Simulation summary

[HSE06 hybrid DFT] Pd5In2Ge (Pbam), (1 0 0) facet, 5.6 Å thick (remark: doubtful: it includes the strain energy of another functional's geometry): surface energy = 1.06 J/m2